Computed values

r²SCAN+rVV10 gives one H2O molecule on free-standing graphene with a divacancy whose 4 rim atoms are replaced by O (saddle-point configuration for penetration) (remark: within the noise) a harmonic wavenumber of the guest with the sheet held still (8th highest mode) of 64 cm-1.
r²SCAN+rVV10 predicts that one HCl molecule on free-standing monolayer h-BN with a ten-atom hole (two fused rings) whose 8 rim atoms each carry one H (TS geometry for translocation, relaxed defect not the same on both sides, one termed the upper side) has a harmonic wavenumber of the guest with the sheet held still (highest mode) of 2822 cm-1, a harmonic wavenumber of the guest with the sheet held still (2nd highest mode) of 332 cm-1, a harmonic wavenumber of the guest with the sheet held still (3rd highest mode) of 285 cm-1 and a harmonic wavenumber of the guest with the sheet held still (4th highest mode) of 142 cm-1.
r²SCAN+rVV10 gives a single CO₂ molecule on pristine unsupported hexagonal BL SiO₂ (saddle-point configuration for penetration) a harmonic wavenumber of the guest with the sheet held still (7th highest mode) of 137 cm-1, a harmonic wavenumber of the guest with the sheet held still (8th highest mode) of 121 cm-1 and an imaginary wavenumber along the path with the sheet held still of 109 cm-1.